Computed values

Formula & Symmetry & System & Theory & Remark & Result \\
\hline
tetragonal WNbC & P4/nmm, tetragonal & substitutional Zr on the Nb site (Zr$_{\mathrm{Nb}}$), 1 in 8 & DFT-r2SCAN & - & cell parameter a 3.230 Å; lattice parameter c 7.628 Å; average distance from the impurity site to the 5 nearest atoms 2.301 Å; relative variation of the volume per atom 1.133 % \\
orthorhombic SrBr$_{2}$(100) surface & Pnma, orthorhombic & 5.8 Å film & DFT-PBE & - & mean nearest-neighbor separation 3.078 Å; slab thickness d between the centres of the outermost atoms 3.120 Å; shortest interatomic contact 3.078 Å \\
trigonal InSc$_{2}$N$_{3}$(10$\bar{1}$0) surface & P$\bar{3}$m1, trigonal & 8.4 Å film & DFT-r2SCAN & - & EA 3.32 eV \\
gray tin (Sn) & - & (111) slab, 11.3 Å film, hydrogen-capped & DFT-PBEsol & - & slab thickness between the outermost non-H nuclei 8.357 Å; shortest distance between non-H atoms 2.814 Å \\
orthorhombic GeSc$_{2}$Se$_{2}$Te$_{2}$(100) surface & Imm2, orthorhombic & 8.4 Å film & DFT-PBE & - & surface energy σ 0.21 J/m^2 \\
ScInAlN3 & P3m1 & - & SevenNet-0+D3(BJ) (machine-learned potential) & without LO-TO splitting & highest phonon wavenumber at q = 0 (without LO–TO splitting) 634 1/cm \\
rhombohedral Al$_{3}$BAs$_{4}$ & R3m, rhombohedral & neutral Al vacancy (V$_{\mathrm{Al}}$) (site 3 of 3), 32-atom cell, from the pure elements & DFT-PBEsol & doubtful & defect formation enthalpy ΔH$_{f}$ 3.02 eV \\
monoclinic Pb$_{2}$TaScGe$_{2}$ & C2, monoclinic & - & PET-OMAD-S (machine-learned potential) & doubtful: the cell and its end members may not have kept one structure & energy relative to the composition-weighted average of ScTaGe$_{4}$ and ScTaPb$_{4}$ in their F222 forms 101.9 meV atom⁻¹ \\
A15 Cr$_{3}$Ge & - & - & r²SCAN+rVV10 & - & density of states N(E) averaged over approximately E$_{F}$ ± 0.4 eV 0.705 states/eV per atom \\
HgInAlTe4 & I-4 & - & HSE06@PBE & - & theoretical largest E$_{g}$ near the Fermi energy 1.673 eV; theoretical E$_{LUMO}$ − E$_{HOMO}$ 1.673 eV \\
C40 TaSi2 & P6422 & (0001) surface, 13.1 Å film & DFT-PBEsol & - & density of states N(E) averaged over approximately E$_{F}$ ± 0.2 eV 0.638 states/eV per atom \\
trigonal ZnMg$_{2}$O$_{3}$ & P$\bar{3}$m1, trigonal & - & DFT-HSE06 & - & theoretical largest E$_{g}$ near the Fermi energy 4.928 eV; theoretical E$_{LUMO}$ − E$_{HOMO}$ 4.928 eV \\
monoclinic In$_{2}$CdSe$_{2}$S$_{2}$ & C2, monoclinic & - & DFT-r2SCAN & - & average nearest-neighbor distance around Se (CN = 3) 2.620 Å; average nearest-neighbor distance around S (CN = 3) 2.513 Å \\
orthorhombic NiPdGeSi & Pmc2$_{1}$, orthorhombic & - & PET-OMat-S (machine-learned potential) & - & B$_{0}$ 140 GPa \\
Al3In2GaP3As3 & Cm & - & DFT-PBEsol & - & average nearest-neighbor distance around Ga (CN = 4) 2.392 Å; average nearest-neighbor distance around In (CN = 4) 2.555 Å \\
tetragonal PbTa$_{2}$SiGe$_{4}$ & P$\bar{4}$2m, tetragonal & - & DFT-PBE & - & theoretical density 6.899 g/cm3; mean nearest-neighbor separation 2.519 Å; cell parameter a 6.000 Å; lattice parameter c 5.935 Å; average nearest-neighbor distance around Pb (CN = 4) 2.865 Å; average nearest-neighbor distance around Ta (CN = 4) 2.547 Å \\